Calculated properties

DFT (r2SCAN) run on ScTlO2 [Ima2] finished: volume per atom = 18.1 A^3/atom
hybrid DFT (HSE06) run on Zn2CdRb2O4 [C2/m] finished: volume per atom = 16.3 A^3/atom